Computed values

| crystal | symmetry | functional | remark | SrGe2Br6–SrGe2Cl6 mixing energy (C2/m endmembers as reference) [meV per atom] |
|---|---|---|---|---|
| SrGe2Br3Cl3 | Cm | SCAN+rVV10 | doubtful: the cell and its end members may not have kept one structure | -0.887 |
| SrGe2BrCl5 | Cm | SCAN+rVV10 | doubtful: the cell and its end members may not have kept one structure | -16.80 |
| SrGe2Br5Cl | Cm | PET-MAD-S 1.6 (machine-learned potential) | doubtful: it includes the strain energy of another functional's geometry | 5.005 |